First-principles data

1. bare wurtzite ZnO(10-10), ordered monolayer of the thiol C11H22S (R-SH → RS* + H*, R = undec-10-enyl, H* on a surface anion), 1-molecule cell, 2.98 molecules/nm²: rev-vdW-DF2 (remark: this kind of calculation missed its lab check) monolayer thickness (from the uncoated surface's top atom to the molecules', not counting H) 9.3 Å
2. pristine (110) surface of rutile GeO2, ordered monolayer of the thiol C4H10S (R-SH → RS* + H*, R = butyl, H* on a surface anion), 3-molecule cell, 4.2 molecules/nm²: rev-vdW-DF2 (remark: this kind of calculation missed its lab check; sensitive to the slab's thickness; not every molecule is bonded to the surface; protons moved, so the layer isn't quite the equation's product) monolayer thickness (from the uncoated surface's top atom to the molecules', not counting H) 5.7 Å